According to RPBE, O migration along the Ti-terminated Al(111)/TiN(111) coincidence interface (matched at 13:12 surface cells, rotated by 16.1°, TiN strained by -1.7% and -1.7%) (remark: the same calculation in r2SCAN missed its lab check; an idealized interface) has an activation energy for migration of interstitial O along [1̄01] of 0.95 eV and an activation energy for migration of interstitial O along [12̄1] of 0.95 eV.
At the PBEsol level, O diffusion along the coincidence interface of Mo(110) with N-terminated wurtzite AlN(000-1) (matched at 6:5 surface cells, rotated by 19.5°, AlN strained by 1.4% and -0.6%) (remark: the same calculation in r2SCAN missed its lab check; an idealized interface) shows an activation energy for migration of interstitial O along [1̄11] of 1.81 eV and an activation energy for migration of interstitial O along [11̄2] of 1.81 eV.